Within DFT-LDA, Hf0.5Zr0.5O2 with the monoclinic P21/c structure, Sc acceptors on 12.5% of the cation sublattice, O-site vacancies (3.12%) providing charge compensation (zero stress, one Hf14Zr14Sc4O62 special quasirandom structure (SQS)) (remark: not checked against measurements) is found to have a pseudocubic lattice parameter, shortest axis of 5.084 Å, a second-longest pseudocubic lattice parameter of 5.137 Å and a longest pseudocubic lattice parameter of 5.226 Å.

Within r2SCAN ΔSCF on r2SCAN+rVV10 geometries, a Nb atom (bonded to 5 Cl, and to O of the surface) of intact adsorbed NbCl5 on OH-terminated α-cristobalite SiO2(101) bearing 4.9 single Si–OH groups per square nanometer (at a coverage of 0.61/nm²) (remark: its lab check passed, but had no case like this; its calibration, in a metal, may not carry over; less sure for a transition metal in a compound) is found to have a binding energy E_b of the niobium 3d5/2 level with respect to the vacuum level of the surface without adsorbates (calibrated to one measured line) of 213.93 eV.

the reaction CH2C* → CH2* + C* on Si-terminated CoSi2(111) was studied in harmonic transition-state theory on rev-vdW-DF2 (remark: this method missed its lab check on barriers; the surface itself rearranges), where its base-10 logarithm of the forward reaction rate constant in s⁻¹ at 200 °C equals -2.5, its base-10 logarithm of the forward reaction rate constant in s⁻¹ at 300 °C equals 0.0, its base-10 logarithm of the forward reaction rate constant in s⁻¹ at 400 °C equals 1.8 and its log₁₀(k_−1/s⁻¹), reverse step, per site with θ = 1 for each reacting adsorbate, T = 300 °C equals 7.6.

the reactant-side complex (gas-phase ligand exchange, BCl3 + Al(C2H5)3 → BCl2CH2CH3 + Al(C2H5)2Cl) (S = 0) was studied in r2SCAN-D4//ωB97X-D3(BJ) (remark: not checked against measurements), where its enthalpy change from the free reactants at 298 K equals -18.8 kJ/mol.

Within HSE06 hybrid DFT, the As_Si–F_i pair in diamond cubic Si (ground-state configuration in each charge state) is found to have a defect relaxation volume for q = 0 of 9.6 Å^3, a biaxial strain coefficient of the formation energy, (001) plane, tensile strain positive, charge state q = 0 of -74 meV/%, a dE_f/dε for uniaxial stress ∥ [110] (ε > 0 in tension, q = 0, min. over orientations) of -36 meV/% and a strain derivative of the defect formation energy for uniaxial stress along [110] (tensile strain positive), charge state 0, maximum over defect orientations of -33 meV/%.

wurtzite Al0.75Sc0.25N doped with 16.7% La on the cation sites ((0001) film, equibiaxial strain -3%, one SQS realization (Al28Sc12La8N48), single polarization domain) was studied in r2SCAN meta-GGA (remark: not checked against measurements), where its elastic constant C11 equals 227 GPa, its elastic constant C12 equals 140 GPa, its elastic constant C13 equals 112 GPa, its elastic constant C33 equals 261 GPa and its elastic constant C44 equals 50 GPa.

the gas-phase dissociative electron attachment e⁻ + Pd(allyl)H → Pd(allyl)⁻ (rearranged) + H was studied in B2GP-PLYP-D3(BJ)//ωB97X-D3(BJ) (remark: not checked against measurements), where its E_th (thermochemical, 0 K) equals 1.69 eV.

Within ωB97M-V//ωB97X-D3(BJ), removal of one neutral NO fragment from the free Fe(NO)2⁻ ion to leave Fe(NO)⁻ (remark: not checked against measurements; spin-contaminated; a species has a lower electronic state than the one used; the ion may have a lower form) is found to have a 0 K dissociation energy of 1.93 eV.

interstitial H in amorphous Ga-Zn oxide (Ga:Zn = 2:1) (mean over sites) was studied in DD-PBE0 (remark: a learned potential made the glass; leaves out levels buried in the valence band, so may be too shallow), where its filled Kohn-Sham level of H relative to the conduction band minimum, charge -1 equals -3.99 eV.

Within DD-RSH-CAM, the Zn_i defect in hexagonal La2O3 (remark: a lower state may be missing; a charge may not be stable; a further charge may be stable; this method missed its lab check) is found to have a q_min (lowest stable charge state) of -4 e.

The Se_Ge defect in zinc-blende GeSi (space group F-43m) was studied in G0W0 from r2SCAN + r2SCAN relaxation energies (remark: not converged with the cell's size; not checked against measurements), where its double donor level (1+/2+) above E_v equals 0.46 eV and its donor level (0/1+) above E_v equals 0.90 eV.

Within r2SCAN meta-GGA, an O atom (bonded to 2 In and 1 Ga; 2.98 Å from the defect) at an O vacancy holding one H (charge -1; as H on metal; the missing O was bonded to 3 In; nearest metals In at 2.1 Å, In at 2.1 Å, In at 3.1 Å, In at 3.6 Å and Ga at 3.7 Å) in amorphous In-Ga-Zn oxide (In:Ga:Zn = 10:1:1) (remark: such values missed their lab check; a learned potential made the glass; it may ionize in a larger cell; metals trap two of the electrons, and in HSE06 such forms are almost never as stable as charge +1; includes a lasting rearrangement of the glass) is found to have a nuclear quadrupole coupling constant C_Q of ¹⁷O of 4.60 MHz and an asymmetry parameter η of the electric field gradient tensor of 0.57.

Within r2SCAN meta-GGA, the Li_Hf defect in monoclinic HfO2 (space group P21/c) (charge -1, atom: Hf with 6 O at 2.04 to 2.20 Å, 3.7 Å from the defect) is found to have a ground-state Bader charge of Hf of 2.61 e and a defect-induced change in the Bader charge on hafnium of -0.04 e.

Within HSE06 hybrid DFT, vacant O site near the boundary between non-crystalline HfO2 and non-crystalline InGaZn4O7 (0.6 Å into the amorphous InGaZn4O7 from interface 1, total charge +1, reaction: H in the O vacancy → the vacancy + H on a nearby anion) (remark: one path at one site in one model; not checked against measurements) is found to have an E_TS − E_IS of 0.96 eV, a backward barrier of 0.13 eV and an E_FS − E_IS of 0.83 eV.

An O atom (bonded to 3 In and 1 Zn; 2.55 Å from the defect) at an O vacancy holding two H (charge +2; as one H on metal and a hydroxyl; the missing O was bonded to 3 In and 1 Zn; nearest metals In at 2.0 Å, In at 2.5 Å, In at 2.6 Å, Zn at 2.6 Å and In at 3.6 Å) in amorphous multicomponent oxide with In, Ga and Zn cations in a mole ratio of 5:1:3 was studied in r2SCAN meta-GGA (remark: such values missed their lab check; a learned potential made the glass), where its nuclear quadrupole coupling constant C_Q of ¹⁷O equals 1.46 MHz and its asymmetry parameter η of the electric field gradient tensor equals 0.65.

the reaction 4/3 AlH3(N(CH3)3)(g) + MoBr4(g) → Mo(s) + 4/3 AlBr3(g) + 4/3 N(CH3)3(g) + 2 H2(g) was studied in RPBE//rev-vdW-DF2 (remark: this method missed its lab check, putting depositions too far uphill), where its reaction energy (electronic) equals -3.12 eV, its Gibbs free energy of reaction at 200 °C and 1 bar partial pressure of each gas equals -4.48 eV, its Gibbs free energy of reaction at 300 °C and 1 bar partial pressure of each gas equals -4.75 eV and its Gibbs free energy of reaction at 400 °C and 1 bar partial pressure of each gas equals -5.01 eV.